1. W at the (10-12)[1-210] symmetric tilt grain boundary in hcp Ru, substituting on the most compressed Ru site, one solute atom per 0.69 nm²: DFT (r2SCAN) (remark: this method missed its lab check) energy of the segregated solute minus that of the solute on a substitutional site in bulk Ru -0.02 eV
2. interstitial Ga in amorphous Si4O5N2, most stable site in each amorphous cell, cell-averaged: DFT (r2SCAN) (remark: not checked against measurements; a learned potential made the glass; charge or spin leaves the guest in some cells) (2+/+) level relative to the valence band maximum 0.25 eV